{"compound": "Ir2Si", "space_group": "P-62m, no. 189", "method": "PET-OMat-S (machine-learned potential)", "lowest zone-center optical phonon frequency (negative if imaginary) [cm⁻¹]": 22.33}
{"compound": "Ca6PtAg", "space_group": "Amm2", "method": "r²SCAN", "a-axis length [Å]": 9.562, "unit-cell parameter b [Å]": 4.168, "length of lattice vector c [Å]": 13.02, "mass density [g/cm³]": 3.478, "mean nearest-neighbour (NN) spacing [Å]": 3.056}
{"compound": "Pb4Cd2S3Se3", "space_group": "C2/m, no. 12", "method": "GGA-PBEsol", "volume per atom [A^3/atom]": 25.0}
{"compound": "SrPdZnGa2", "space_group": "I-4m2", "method": "GGA-PBEsol", "bulk resistivity × MFP, c direction [10⁻¹⁶ Ω m²]": 12.58}